PBEsol run on intermetallic MgAuIn, (110)-oriented film, approximately 9 Å thick finished: workfunction = 4.15 eV
PBEsol run on intermetallic Ta₅VMo₄ (101) surface [P4/mmm, #123], thickness t = 9.4 Å finished: workfunction = 3.92 eV
r2SCAN run on hafnium platinum selenide Hf₆PtSe₂ [P6̄2m, #189], (101̄0) facet, thickness t = 12.8 Å finished: workfunction = 3.79 eV
HSE06 run on intermetallic NbMnRuIr (110) surface [F4̄3m, #216], thickness t = 4.4 Å finished: workfunction = 4.41 eV
LDA run on intermetallic Y₄CuIn (010) surface [P2₁/m, #11], thickness t = 13.9 Å finished: workfunction = 2.19 eV
r2SCAN run on YPtAu2 [I4/mmm], (100) surface, 8.1 Å film finished: workfunction = 4.38 eV
HSEsol run on intermetallic AuCu₂Sn₄ (101̄1) surface [R3̄m, #166], thickness t = 11.2 Å finished: workfunction = 4.32 eV
r²SCAN+rVV10 run on PtSe4, sheet finished: workfunction = 5.09 eV
r²SCAN+rVV10 run on intermetallic W₄Mo (100) surface [I4/m, #87], thickness t = 7.0 Å finished: workfunction = 4.36 eV
MS-B86bl run on TaNb2Si6 [C222], (001) surface, 6.6 Å film finished: workfunction = 3.95 eV
LDA run on Ta3Mo4, (001) film, about 11 Å thick ({100} on the underlying cubic axes), with Nb for the outermost Mo finished: workfunction = 4.21 eV
rVV10 run on YInSe3 [R3m], sheet, 2 layers (remark: doubtful) finished: workfunction = 4.15 eV
PBEsol run on FeCo2 [C2/m], (110) surface, 13.6 Å film finished: workfunction = 4.48 eV
PBEsol run on SnAs (tin arsenide), (100)-oriented film, approximately 8 Å thick finished: workfunction = 4.54 eV
r2SCAN run on titanium iridium silicide Ti₂IrSi₂ [C2/m, #12], (010) facet, thickness t = 3.9 Å finished: workfunction = 4.53 eV
r2SCAN run on intermetallic Sr₂CaAu (010) surface [Pnma, #62], thickness t = 5.2 Å finished: workfunction = 2.39 eV
BEEF-vdW run on barium nickel silicide BaNiSi [Cmce, #64], (001) facet, thickness t = 15.0 Å finished: workfunction = 3.96 eV
HSE06 run on Heusler YAu2In [Fm-3m], (110) surface, 4.9 Å film finished: workfunction = 3.96 eV
HSE06 run on HfZr3Sb2P2 [P3m1], (11-20) surface, 7.6 Å film finished: workfunction = 3.99 eV
HSE06 run on intermetallic NbPd₄ (100) surface [I4/m, #87], thickness t = 12.5 Å finished: workfunction = 4.24 eV
r2SCAN run on intermetallic MgNiIn (010) surface [Pnma, #62], thickness t = 6.4 Å finished: workfunction = 3.96 eV
GAM run on intermetallic Fe₂Pd₈Al (100) surface [C2/m, #12], thickness t = 13.2 Å finished: workfunction = 4.16 eV
r2SCAN run on MnNi5, (10-10) film, about 7 Å thick ({11-20} on the underlying hexagonal axes), with Pd for the outermost Ni finished: workfunction = 4.59 eV
HSE06 run on lanthanum palladium zinc silicide LaPdZn₂Si [Imm2, #44], (100) facet, thickness t = 8.5 Å finished: workfunction = 3.30 eV
optB88-vdW run on iron aluminum boride Fe₃Al₂B₂ [Cmmm, #65], (110) facet, thickness t = 5.7 Å finished: workfunction = 4.44 eV
LDA run on ScRhCuAl [F-43m], (110) surface, 10.9 Å film finished: workfunction = 4.15 eV
PBEsol run on intermetallic Pt₃Ag (112̄0) surface [R3̄m, #166], thickness t = 8.3 Å finished: workfunction = 5.10 eV
PBEsol run on intermetallic Co₃Pt₅ (110) surface [P4/mmm, #123], thickness t = 9.5 Å finished: workfunction = 5.35 eV
LDA run on intermetallic CuZn₃Ga (010) surface [Cmcm, #63], thickness t = 11.5 Å finished: workfunction = 4.02 eV
HISS run on intermetallic PdAu₂Zn₂ (0001) surface [R3̄m, #166], thickness t = 9.5 Å (remark: doubtful) finished: workfunction = 4.49 eV
PBEsol run on calcium selenide Ca₄Se₃ [R3̄m, #166], (101̄1) facet, thickness t = 7.1 Å finished: workfunction = 3.61 eV
HSE06 run on lanthanum zinc silicide LaZnSi [P6̄m2, #187], (112̄0) facet, thickness t = 23.0 Å finished: workfunction = 3.35 eV